Calculated properties

formula	space group	case	functional	result
Ta2NbWC4	R3m	+4.5% shear strain between [1-100] and [11-20]	r²SCAN	density of states within about 0.2 eV of the Fermi level 0.333 states/eV per atom
alpha-Ca	-	-	GGA-PBE	density of states within about 0.2 eV of the Fermi level 1.309 states/eV per atom
Lu2RhCoC2	Pmmm	-	GGA-PBE	density of states within about 0.2 eV of the Fermi level 0.569 states/eV per atom
TaNbMo4	F-43m	-	GGA-PBEsol	density of states within about 0.2 eV of the Fermi level 1.154 states/eV per atom
TiWCN	Pmm2	-	r²SCAN	density of states within about 0.2 eV of the Fermi level 0.607 states/eV per atom; mean Fermi velocity 2.560 10⁵ m/s
MnP-type RuAs	-	-3% uniaxial strain along [001], other dimensions held	SCAN	density of states within about 0.2 eV of the Fermi level 0.637 states/eV per atom
ScTaAl2As2	F222	-	PBE+SOC	density of states within about 0.2 eV of the Fermi level 0.436 states/eV per atom
TiWVN3	Imm2	-	LDA	density of states within about 0.2 eV of the Fermi level 0.611 states/eV per atom